Computed values

r²SCAN run on GaN (space group P63mc), cleavage through a sheet of In on Ga sites in the (10-10) plane, wurtzite structure, 1.51 In per nm² or 1 per 4 primitive cells of the plane, neutral cell, cut between atomic planes 1.84 Å apart, with Ga and N outermost on both sides finished: rigid separation energy (at a rigid opening of 0.25 Å) = 0.485 J/m², rigid separation energy (at a rigid opening of 0.45 Å) = 1.179 J/m², rigid separation energy (at a rigid opening of 0.65 Å) = 1.892 J/m², rigid separation energy (at a rigid opening of 0.9 Å) = 2.669 J/m², rigid separation energy (at a rigid opening of 1.4 Å) = 3.699 J/m², rigid separation energy (at a rigid opening of 2.2 Å) = 4.364 J/m²
r²SCAN run on orthorhombic hafnium disilicide (space group Cmcm, No. 63), cleavage along the (110) plane, C49 structure with c < a < b, both fracture faces Si-terminated, cut through a 0.70 Å interlayer gap (remark: r2SCAN probably overstates the clean faces' magnetism) finished: rigid separation energy (at a rigid opening of 1.4 Å) = 2.874 J/m², rigid separation energy (at a rigid opening of 1.9 Å) = 3.514 J/m², rigid separation energy (at a rigid opening of 2.6 Å) = 3.925 J/m², rigid separation energy (at a rigid opening of 3.6 Å) = 4.105 J/m², rigid separation energy (rigidly separated, far apart) = 4.180 J/m²
r²SCAN run on hexagonal yttrium (space group P63/mmc, No. 194), cleavage along the (10-10) plane, fracture between adjacent planes of atoms initially 2.13 Å apart (remark: a lower, probably false magnetic state was set aside) finished: rigid separation energy (at a rigid opening of 0.15 Å) = 0.026 J/m², rigid separation energy (at a rigid opening of 0.3 Å) = 0.095 J/m², rigid separation energy (at a rigid opening of 0.45 Å) = 0.190 J/m², rigid separation energy (at a rigid opening of 0.6 Å) = 0.301 J/m², rigid separation energy (at a rigid opening of 0.8 Å) = 0.467 J/m², rigid separation energy (at a rigid opening of 1.05 Å) = 0.691 J/m²
r²SCAN run on cubic beryllium telluride (space group F-43m, No. 216), cleavage along the (100) plane, cleaved between atomic layers 1.42 Å apart, one surface Be-terminated and the other Te-terminated finished: rigid separation energy (at a rigid opening of 1.05 Å) = 1.746 J/m², rigid separation energy (at a rigid opening of 1.4 Å) = 2.467 J/m², rigid separation energy (at a rigid opening of 1.9 Å) = 3.129 J/m², rigid separation energy (at a rigid opening of 2.6 Å) = 3.438 J/m², rigid separation energy (at a rigid opening of 3.6 Å) = 3.571 J/m²
r²SCAN run on cubic rhodium monosilicide (space group P213, No. 198), cleavage along the (110) plane, B20 structure, split where atomic planes are 0.44 Å apart, Si exposed on either face finished: rigid separation energy (at a rigid opening of 1.05 Å) = 2.478 J/m², rigid separation energy (at a rigid opening of 1.4 Å) = 2.966 J/m², rigid separation energy (at a rigid opening of 1.9 Å) = 3.278 J/m², rigid separation energy (at a rigid opening of 2.6 Å) = 3.469 J/m², rigid separation energy (at a rigid opening of 3.6 Å) = 3.590 J/m², rigid separation energy (rigidly separated, far apart) = 3.650 J/m²
r²SCAN run on cubic metallic rhodium (space group Fm-3m, No. 225), brittle cleavage along a (111) sheet of Pb solutes occupying Rh lattice sites, Pb areal density 4.0 nm⁻², i.e. 1 per 4 in-plane primitive cells, uncharged cell, interlayer spacing 2.19 Å at the cut (remark: r2SCAN probably overstates the clean faces' magnetism) finished: rigid separation energy (at a rigid opening of 0.25 Å) = 0.356 J/m², rigid separation energy (at a rigid opening of 0.45 Å) = 0.877 J/m², rigid separation energy (at a rigid opening of 0.65 Å) = 1.408 J/m², rigid separation energy (at a rigid opening of 0.9 Å) = 1.987 J/m², rigid separation energy (at a rigid opening of 1.4 Å) = 2.787 J/m², rigid separation energy (at a rigid opening of 2.2 Å) = 3.359 J/m²
r²SCAN run on Hf (space group P63/mmc), cleavage on the (10-10) plane, cut between atomic planes 1.84 Å apart (remark: r2SCAN probably overstates the clean faces' magnetism) finished: rigid separation energy (at a rigid opening of 0.15 Å) = 0.075 J/m², rigid separation energy (at a rigid opening of 0.3 Å) = 0.273 J/m², rigid separation energy (at a rigid opening of 0.45 Å) = 0.549 J/m², rigid separation energy (at a rigid opening of 0.6 Å) = 0.857 J/m², rigid separation energy (at a rigid opening of 0.72 Å) = 1.112 J/m², rigid separation energy (at a rigid opening of 0.8 Å) = 1.282 J/m²
r²SCAN run on cubic ruthenium metal (space group Fm-3m, No. 225), cleavage along the (311) plane, fracture between adjacent planes of atoms initially 1.14 Å apart (remark: r2SCAN probably overstates the clean faces' magnetism) finished: rigid separation energy (at a rigid opening of 0.15 Å) = 0.170 J/m², rigid separation energy (at a rigid opening of 0.3 Å) = 0.584 J/m², rigid separation energy (at a rigid opening of 0.45 Å) = 1.124 J/m², rigid separation energy (at a rigid opening of 0.6 Å) = 1.711 J/m², rigid separation energy (at a rigid opening of 0.8 Å) = 2.492 J/m², rigid separation energy (at a rigid opening of 1.05 Å) = 3.389 J/m²